First-principles data

Within r²SCAN+D3(BJ)-ATM, a Ge dopant on a P site (site 3 of 10) in P10 Si7 Sr1 (space group P1) (1 of 20 replaced) is found to have a total spin moment per cell of 1 μB and a maximum atom-resolved spin moment of 0.246 μB.
A neutral Pd antisite on the Cu site in Al3 Cu1 Pd2 (space group P-3m1) (36 atoms/cell) was studied in PBEsol, where its avg. 1NN radial relaxation around the defect (+ outward, − inward) equals 0.016 Å and its maximum atomic displacement in the host lattice equals 0.020 Å.
A neutral C interstitial in HfZr3Al2C2 (space group P3m1) (32-atom cell) was studied in optB88-vdW, where its density of states within about 0.4 eV of the Fermi energy equals 0.417 states/eV per atom.
Within MACE-MPA-0+D3(BJ) (machine-learned potential), Ba2 Br5 P1 Sr2 (space group Immm) is found to have an E_f of -2.2 eV per atom.
A S dopant on an As site in ordered ZnSiP1.5As0.5 (space group C2) (1 of 4 replaced) was studied in PET-OMat-S (machine-learned potential), where its ΔE_sub equals -0.1 eV.
ordered Sb2S0.5Te2.5 (space group C2/m) was studied in rVV10, where its mean atomic volume equals 33 A^3/atom.
A (110)-oriented surface of Al1 Co1 Y2 (space group P4/mmm) (7.2 Å thick) was studied in r²SCAN, where its magnetic moment equals 0.2 μ_B/atom.
ordered AlAs0.4Sb0.6 (space group R3m) was studied in r²SCAN, where its mean atomic volume equals 27 A^3/atom.
Within rVV10, a two-dimensional (2D) nanosheet of Se10 Ta4 W1 (space group Cm) (2L) is found to have a cleavage energy Ecl of 0.5 J/m2.
Zr2RhAu6 (space group C2/m) was studied in vdW-DF2, where its density of states within about 0.2 eV of the Fermi energy equals 0.432 states/eV per atom.
A (11-20)-oriented surface of Co5 Cu1 Ni1 (space group R3m) (4.9 Å thick) was studied in PET-OMat-S (machine-learned potential), where its γ_surf equals 2.3 J/m2.
Within PBEsol, Al3 Zn3 Zr2 (space group Pmmm) is found to have a density of states within about 0.4 eV of the Fermi energy of 0.284 states/eV per atom.
Within DD-r²SCANH, Mg2C (space group Fm-3m) is found to have a computed largest spacing between adjacent energy levels near the Fermi level of 1.719 eV and a computed electronic gap between occupied and empty levels of 1.719 eV.
A slab cut parallel to the (001) plane of Mn1 Si2 (t ≈ 15 Å, outermost Si atoms replaced with Sn) was studied in HSE06, where its computed band gap equals 0.0 eV.
TiNi2CuAl2 (space group Amm2) was studied in PBEsol, where its lowest optical phonon frequency at Γ (imaginary shown as negative) equals 48.62 1/cm.
Experiment gives Fe2O3 (R-3c) a saturation moment per atom of 0.002 μB (α (hematite), in a saturating field, along perpendicular to [111], weak ferromagnetic moment of canted antiferromagnet). α-Fe2O3 (space group R-3c) was studied in HSE06, where its magnetic moment equals 2.0 μ_B/atom.
A (11-20)-oriented surface of La1 Sr2 Te3 (space group P-3m1) (9.2 Å thick) was studied in MVS, where its workfunction equals 2.6 eV.
Within HSE06, Fe1 In1 Rh2 (space group Fm-3m) is found to have a magnetic moment of 1.2 μ_B/atom.
A Cd dopant on an Al site in Al3 Au7 (space group P63mc) (1 of 12 replaced) was studied in optPBE-vdW, where its density of states within about 0.4 eV of the Fermi energy equals 0.285 states/eV per atom.
An In dopant on an Au site (site 3 of 4) in Au4 Ga3 Sb3 (space group P3m1) (1 of 12 replaced) was studied in AM05 (remark: doubtful: it includes the strain energy of another functional's geometry), where its ΔE_sub equals 0.9 eV.
Within r²SCAN, an Y dopant on a Gd site in L21 GdPd2In (1 of 8 replaced) is found to have a ΔE_sub of -0.3 eV.
The (100) surface of HfRuSi (space group Pnma) (9.5 Å film) was studied in PBEsol, where its γ_surf equals 2.9 J/m2.
A two-dimensional (2D) nanosheet of ordered Mg0.5Cd0.5I2 (space group P2/m) (1 layer thick) was studied in rev-vdW-DF2, where its E_vac − E_CBM equals 4.2 eV.
Measurements on Au (Fm-3m) find a mean surface energy of 1.4 J/m² (solid-vapor). A (11-20)-oriented surface of hcp Au (space group P63/mmc) (4.3 Å thick) was studied in PET-OMat-S (machine-learned potential), where its γ_surf equals 0.9 J/m2.